Calculated properties

* NiFeCaAs<sub>2</sub> in I-4m2: DFT-LDA (remark: not the ground state) density of states within about 0.2 eV of the Fermi level 0.652 states/eV per atom, spin polarisation near the Fermi level 7.92 %, largest spin moment on one atom 1.387 μB
* Mn2CoAl in F-43m: MS1 largest spin moment on one atom 3.559 μB
* Mn2Fe4PdNi5 in P2/m, neutral Ni vacancy (next to 6 Fe, 2 Mn, 3 Ni and 1 Pd), 24-atom cell: GGA-PBEsol density of states within about 0.4 eV of the Fermi level 1.173 states/eV per atom, spin polarisation near the Fermi level -1.26 %, net spin moment of the cell 36.71 μB, largest spin moment on one atom 2.827 μB
* CdAs2 in I4122, In substituting for As, 1 in 16: GGA-PBEsol calculated gap between filled and empty levels 0.000 eV
* (010)-oriented AlV<sub>3</sub> surface in Cmmm, 8.5 Å film: DFT-LDA calculated band gap 0.00 eV [expt.: bulk AlV3 (phase not stated): band gap = 0 eV (a metal, no gap)]
* Ni<sub>2</sub>GeS<sub>4</sub> in Fd-3m: DFT-LDA density of states within about 0.4 eV of the Fermi level 0.626 states/eV per atom
* Zr2ZnIn in I4/mmm, (100) surface, 10.8 Å film: BEEF-vdW density of states within about 0.2 eV of the Fermi level 1.048 states/eV per atom
* Pd<sub>4</sub>Ti in I4/m: EAM (force field) lowest optical phonon at the zone centre (negative if imaginary) 116.5 cm⁻¹